Simulation summary

crystal & space group & system & functional & surface energy [J/m²] \\
\hline
ZrTaVCo$_{3}$Sn$_{2}$Bi(0 1 0) slab & Cm & ISPIN = 1 & r2SCAN & 2.00 \\